DFT results

1. tetragonal FeAgSe2 [I-42d], lattice fixed to that of AgFeS2: LDA density of electronic states g(E) within roughly 0.2 eV on either side of the Fermi level 0.295 states/eV per atom, largest atomic spin magnetic moment 2.958 μB
2. monoclinic TiLa2BaO6 [C2/m]: r²SCAN E_form -3.36 eV atom⁻¹
3. Sr2CuO3 [Immm], +2% uniaxial strain along [001]: r²SCAN lowest zone-center optical phonon frequency (negative if imaginary) 116.4 cm⁻¹
4. monoclinic HfBaAs2O8 [C2/m], at a pressure of 4 GPa: TASK calculated E_g 5.75 eV